| formula | space group | system | functional | remark | result | measured |
|---|---|---|---|---|---|---|
| TaWMo3 | Cm | (010) surface, thickness t = 8.9 Å | GGA-PBEsol | - | mean NN distance 2.655 Å; film thickness t from the outermost nuclear positions 6.710 Å; min. internuclear distance 2.628 Å | - |
| InGa3Se4 | Cm | - | r²SCAN+D3(BJ) | - | volume 26 A^3/atom | - |
| CeAlSi | I41md | (110) surface, thickness t = 4.4 Å | GGA-PBEsol | - | WF 3.5 eV | - |
| TiWO5 | Pmn21 | (100) surface, thickness t = 7.6 Å | WC | doubtful: it includes the strain energy of another functional's geometry | surface energy γ 0.5 J m⁻² | - |
| Gd2BiO2 | I4/mmm | (101) surface, 3.7 Å film | GGA-PBEsol | - | magnetic moment 2.8 Bohr magnetons per atom | - |
| Ba4HfO6 | R-3c | - | GGA-PBEsol | - | unit-cell edge length a 10.32 Å; lattice constant c 12.85 Å; mass per unit volume 6.924 g/cm3; mean NN distance 2.348 Å; average distance from Hf to its 6 nearest neighbors 2.116 Å | - |
| AgTa2Sb3 | P-4m2 | neutral antimony vacancy defect (5-fold site), 24-atom cell, chemical potentials of the pure elements | PET-OMat-S (machine-learned potential) | - | ΔEf 3.3 eV | - |
| TaWN2 | P3m1 | (11-20) surface, thickness t = 4.6 Å | GGA-PBEsol | - | DOS within ~0.2 eV of EF 0.363 states/eV per atom | - |
| HfTaSe4 | P-3m1 | neutral hafnium vacancy defect, 24-atom cell, chemical potentials of the pure elements | r²SCAN+D3(BJ) | - | ΔEf 7.4 eV | - |
| In2GaAl3P6 | P31m | - | GGA-PBE | doubtful | effective mass of electrons 0.35 m_e | - |
| Mg3Zn2O5 | C2/m | - | SevenNet-l3i5 (machine-learned potential) | - | lowest q = 0 optical phonon frequency ν_opt (minus sign if imaginary) 129.6 1/cm | - |
| nickel diantimonide | Pnnm | (001) surface, thickness t = 5.8 Å | r²SCAN+rVV10 | - | WF 4.7 eV | - |
| Ca3CdN2I2 | Cmm2 | - | PET-OMat-S (machine-learned potential) | - | formation energy per atom -0.8 eV atom⁻¹ | - |
| bcc indium | - | (001) surface, thickness t = 13.3 Å | GGA-PBEsol | - | WF 3.7 eV | In (tetragonal, In type, I4/mmm): work function = 4.08 eV |
| HfTiC2 | R-3m | neutral titanium vacancy defect, 28-atom cell, chemical potentials of the pure elements | GGA-PBE | - | ΔEf 8.9 eV | - |
| Hf4C3N | Pm-3m | neutral C vacancy, 32-atom cell | r2SCAN meta-GGA | - | DOS within ~0.4 eV of EF 0.180 states/eV per atom | - |
| NbMn2Al | Fm-3m | - | GGA-PBE | - | unit-cell edge length a 5.993 Å | - |
| Mo3Se2S4 | - | neutral selenium vacancy defect in a sheet, supercell size: 36 atoms | GGA-PBE | doubtful | E_vac − E_VBM 5.6 eV | - |
| Hg2AsI | R3m | - | DFT-LDA | - | DOS within ~0.2 eV of EF 0.101 states/eV per atom | - |
| rock-salt ScN | Fm-3m | (001) surface, 20.3 Å film | PBE0 | - | calculated minimum direct energy gap 1.595 eV | bulk ScN (rock-salt, Fm-3m): smallest direct gap = 2.1 eV |
| Sc4InN5 | R-3m | neutral nitrogen vacancy defect (site 1 of 3), 30-atom cell, chemical potentials of the pure elements | PET-MAD-S 1.6 (machine-learned potential) | - | ΔEf 4.4 eV | - |
| Y2ScInN4 | I-4m2 | (100) surface, thickness t = 9.6 Å | DFT-LDA | - | conduction band minimum below the vacuum level 2.9 eV | - |
| TaPtAl2 | Pmc21 | (010) surface, thickness t = 5.7 Å | GGA-PBEsol | - | DOS within ~0.2 eV of EF 1.077 states/eV per atom | - |
| AgBiS | Pnma | (010) surface, thickness t = 6.6 Å | HSE06 hybrid DFT | - | calculated band-gap energy 1.1 eV | - |
| rutile VO2 | P42/mnm | (100) surface, 6.8 Å film | PET-OMat-S (machine-learned potential) | - | surface energy γ 1.0 J m⁻² | - |
| Janus PtSSe | - | nanosheet, N = 5 layers | PBE+D3(BJ) | - | cleaving energy 0.8 J m⁻² | - |
| Sc2In2AlN5 | Imm2 | - | GGA-PBE | - | harmonic mean of the directional hole effective masses 0.486 m_e | - |
| clausthalite (lead selenide) | - | substitutional tin impurity at the lead site, substituted fraction x = 1/16 | GGA-PBEsol | doubtful | substitutional energy 0.2 eV | - |
| TiSiC2 | Cm | substitutional phosphorus impurity at the carbon site (site 3 of 10), substituted fraction x = 1/20 | r²SCAN+D3(BJ) | - | cell spin magnetic moment 1 μB; max. atomic spin moment ms 0.111 μB | - |
| Sc2Al | P63/mmc | - | GGA-PBEsol | - | calculated band-gap energy 0.0 eV | - |
| Nb4CN | P21/m | (010) surface, 9.3 Å film | r²SCAN+rVV10 | doubtful: it includes the strain energy of another functional's geometry | surface energy γ 3.3 J m⁻² | - |
| MnOF | Pnma | - | rev-vdW-DF2 | - | formation energy per atom -2.0 eV atom⁻¹ | - |